| Crystal | Symmetry | Functional | Remark | Result |
|---|---|---|---|---|
| Sc2Mg3Co3 | R-3m | r2SCAN | the magnetic order is undecided | maximum on-site magnetic moment 1.68 Bohr magnetons; net magnetization 0.31 T; modulus of the electron spin polarization P(EF) 25 %; E(lowest non-FM order) − E(FM) 2 meV per magnetic atom |
| CuMgO2 | Pmma | r2SCAN+U | - | maximum on-site magnetic moment 0.63 Bohr magnetons; net magnetization 0.00 T; E(lowest non-FM order) − E(FM) -94 meV per magnetic atom |